Simulation summary

- N,N'-dimethylacetamidinate on RuAl(110) with mixed Al–Ru termination, 1.01 nm² cell, Me-amd: N,N'-dimethylacetamidinate: r2SCAN+rVV10//rev-vdW-DF2 (remark: not checked against measurements; the slab's lower magnetic state isn't used) mean formation energy per adsorbate (1.0 per nm², against CH4(g), NH3(g) and H2(g)) 3.30 eV, mean formation energy per adsorbate (2.0 per nm², against CH4(g), NH3(g) and H2(g)) 3.25 eV, mean formation energy per adsorbate (3.0 per nm², against CH4(g), NH3(g) and H2(g)) 3.40 eV, mean formation energy per adsorbate (3.9 per nm², against CH4(g), NH3(g) and H2(g)) 3.66 eV